DFT results

According to DFT (r2SCAN), calcium yttrium niobium oxide (Ca2YNbO6) [P2_1/c] has a ρ_calc of 4.55 g cm⁻³, an E_compound − E_competing phases of 10 meV per atom and an E_coh of 6.57 eV/atom. According to DFT (r2SCAN), Fe [Im-3m] (no spin) has a ρ_calc of 9.14 g cm⁻³, an E_coh of 3.61 eV/atom and an electronic DOS g(EF) of 2.646 per eV per atom. Experiment gives Fe (Im-3m) a density of 7.86 g/cm³ (pure) and a cohesive energy of 4.29 eV per atom (298 K).